Calculated properties

- Ba2ZnSb2 (space group Ibam): r2SCAN meta-GGA shear modulus 19 GPa, Young's modulus 49 GPa
- V10Ga6C (space group P-31m): r2SCAN meta-GGA shear modulus 104 GPa, Young's modulus 257 GPa
- Ir2Au (space group P-3m1): r2SCAN meta-GGA shear modulus 108 GPa, Young's modulus 287 GPa
- AuAsS (space group Pca2_1): r2SCAN+D4 shear modulus 20 GPa, Young's modulus 53 GPa